{"formula": "α-cristobalite SiO2(101) at a hydroxyl coverage of 4.9 nm⁻² (one OH per silanol Si)", "case": "reaction Ge-O-H* + TiCl4 → Ge-O-TiCl3* + HCl (next cycle's ligand exchange; following O-H* + GeCl4 → O-GeCl3* + HCl and then O-GeCl3* + H2O → O-GeCl2(OH)* + HCl and then O-GeCl2(OH)* + H2O → O-GeCl(OH)2* + HCl and then O-GeCl(OH)2* + H2O → O-Ge(OH)3* + HCl; the grafted Ge is bonded to one O of the surface), 1.63 nm² supercell", "xc": "HSE06-D3(BJ)//r²SCAN+rVV10 with a ωB97M-V cluster correction", "remark": "not checked against measurements", "reactant Ead (negative for exothermic adsorption) [eV]": -0.90, "ΔE from infinitely separated reactants to infinitely separated products [eV]": -0.41, "energy of reaction with all products still adsorbed, relative to the isolated reactants [eV]": -0.92, "energy of desorption of the volatile reaction product [eV]": 0.51}
{"formula": "2×1-reconstructed Ge(100) with each dimer atom terminated by one H", "case": "reaction Ge-H* + Ti(OiPr)4 → Ge-Ti(OiPr)3* + iPrOH (ligand exchange on a hydrogen-ended surface), 1.28 nm² surface cell", "xc": "RPBE//r²SCAN+rVV10", "remark": "not checked against measurements", "pre-reaction adsorption energy, negative when bound [eV]": 0.50, "reaction energy after desorption of the gaseous product, relative to the separated reactants [eV]": 0.69, "E(adsorbed products) − E(separated reactants), before desorption [eV]": 1.37, "desorption energy of the volatile product [eV]": -0.68}